Calculated properties

DFT-r2SCAN predicts that Dy2CuO4 (space group Cmce) (remark: 4f moments left out) has a magnetic moment per atom of 0.00 Bohr magnetons per atom. DFT-r2SCAN gives Li2LaMg (space group F-43m) a magnetic moment per atom of 0.00 Bohr magnetons per atom. DFT-r2SCAN gives RbMnI3 (space group I4/mcm) a magnetic moment per atom of 0.00 Bohr magnetons per atom. DFT-r2SCAN gives RbNbS2 (space group P63/mmc) a magnetic moment per atom of 0.00 Bohr magnetons per atom. PBE+U gives AgCoF5 (space group C2/c) a magnetic moment per atom of 0.00 Bohr magnetons per atom. DFT-r2SCAN predicts that Na3Fe2N4 (space group Pnma) has a magnetic moment per atom of 0.00 Bohr magnetons per atom. DFT-r2SCAN predicts that Li5SiN3 (space group C2221) has a magnetic moment per atom of 0.00 Bohr magnetons per atom. DFT-r2SCAN gives K3AlO3 (space group C2/m) a magnetic moment per atom of 0.00 Bohr magnetons per atom. DFT-r2SCAN gives Ta2Mn3Fe (space group P63/mmc) a magnetic moment per atom of 0.00 Bohr magnetons per atom. DFT-PBE predicts that ScNi3Zn2 (space group P6/mmm) has a magnetic moment per atom of 0.00 Bohr magnetons per atom. DFT-r2SCAN predicts that AgRhTe4 (space group P21/c) has a magnetic moment per atom of 0.00 Bohr magnetons per atom. DFT-PBEsol predicts that Zr3Nb2GaAl3 (space group P63/mcm) has a magnetic moment per atom of 0.00 Bohr magnetons per atom. r²SCAN+rVV10 predicts that BiReO5 (space group P21) has a magnetic moment per atom of 0.00 Bohr magnetons per atom. DFT-r2SCAN gives Eu3SnN (space group Pm-3m) a magnetic moment per atom of 4.01 Bohr magnetons per atom. DFT-r2SCAN predicts that KYTe2 (space group R-3m) has a magnetic moment per atom of 0.00 Bohr magnetons per atom. r²SCAN+rVV10 gives CsAsSO6 (space group P21/m) a magnetic moment per atom of 0.00 Bohr magnetons per atom. DFT-PBE predicts that Re4Ir5Zn (space group P-6m2) has a magnetic moment per atom of 0.00 Bohr magnetons per atom. DFT-r2SCAN predicts that Hf4NiSi4 (space group C2/m) has a magnetic moment per atom of 0.00 Bohr magnetons per atom. DFT-PBEsol predicts that Tl2Hg2CdTe4 (space group C2) has a magnetic moment per atom of 0.00 Bohr magnetons per atom. r²SCAN+rVV10 gives K2AgZnF6 (space group I4/m) a magnetic moment per atom of 0.00 Bohr magnetons per atom. DFT-r2SCAN predicts that Hf3(BO3)4 (space group I432) has a magnetic moment per atom of 0.00 Bohr magnetons per atom. DFT-PBE gives GdMgAg2 (space group Fm-3m) a magnetic moment per atom of 0.00 Bohr magnetons per atom. r²SCAN+U gives Sr2Pb2CuFeO6 (space group Pnc2) a magnetic moment per atom of 0.00 Bohr magnetons per atom. DFT-r2SCAN predicts that CuRhTeSe3 (space group Pm) has a magnetic moment per atom of 0.00 Bohr magnetons per atom. DFT-r2SCAN predicts that Sr3Ga2Sn2 (space group Immm) has a magnetic moment per atom of 0.00 Bohr magnetons per atom. r²SCAN+U gives Co2PtCl6 (space group P-3m1) (remark: the magnetic order is undecided) a magnetic moment per atom of 0.44 Bohr magnetons per atom. DFT-PBE predicts that LiNiVO4 (space group Imma) has a magnetic moment per atom of 0.00 Bohr magnetons per atom. DFT-HSE06 gives BaAgTeF (space group P4/nmm) a magnetic moment per atom of 0.00 Bohr magnetons per atom. DFT-PBE predicts that KIF3 (space group P42/mmc) has a magnetic moment per atom of 0.00 Bohr magnetons per atom. DFT-PBE gives Zr2N2Te (space group P-3m1) a magnetic moment per atom of 0.00 Bohr magnetons per atom. DFT-r2SCAN gives Ba(OH)Cl·2H2O (space group P4/nmm) a magnetic moment per atom of 0.00 Bohr magnetons per atom. DFT-r2SCAN gives NiPd (space group Fd-3m) a magnetic moment per atom of 0.57 Bohr magnetons per atom.